Simulation summary

crystal; case; theory; remark; result
interstitial Zn in amorphous TaN; optimized from starting points in the largest free-volume pockets, avg. over sites; RPBE on r2SCAN geometries; "the same calculation in r2SCAN missed its lab check; a learned potential made the glass; the glass settled further at some sites; single hops understate the barrier to diffusion"; "minimum migration energy for one hop 1.26 eV; E_sol at the saddle point of the easiest hop, referenced to bulk Zn 2.71 eV"
interstitial Ir in amorphous TiN; optimized from starting points in the largest free-volume pockets, avg. over sites; RPBE on r2SCAN geometries; "the same calculation in r2SCAN missed its lab check; a learned potential made the glass; single hops understate the barrier to diffusion"; "minimum migration energy for one hop 2.16 eV; E_sol at the saddle point of the easiest hop, referenced to bulk Ir 3.16 eV"